Calculated properties

Compound, Space group, Functional, Result, experiment
Lu2O3, Pnma, HSE06+BSE, index of refraction n at a wavelength of 589 nm accounting for electron-hole attraction 2.131, "Lu2O3 (Ia-3): refractive index = 1.93 (ceramic, at 532 nm)"
YBO2S, Cmc21, SevenNet-l3i5 (machine-learned potential), VRH shear modulus G 19.07 GPa; VRH-averaged elastic modulus E 51.57 GPa; maximum zone-centre vibrational frequency of the computational cell 1453 1/cm; Poisson's ratio (Voigt–Reuss–Hill average) 0.352; polycrystalline longitudinal sound velocity 5.387 km s⁻¹; transverse acoustic velocity vT in polycrystalline form 2.572 km s⁻¹, -